First-principles data

Formula & Case & Theory & Remark & E(+1/0) − E$_{V}$, with E$_{V}$ of GaAs [eV] \\
\hline
As vacancy in the interfacial region between Al$_{2}$O$_{3}$ and the Ga-terminated GaAs(001) substrate & 1.7 Å into the GaAs from interface 1, its upper cation-terminated (001) face against Al$_{2}$O$_{3}$ & r²SCAN & one site in one model; a metastable level in HSE06; the defect moves or rebonds away from this site; includes a wider rearrangement of the stack; a lower state of another sort isn't counted; the same calculation in HSE06 missed its lab check & 0.64 \\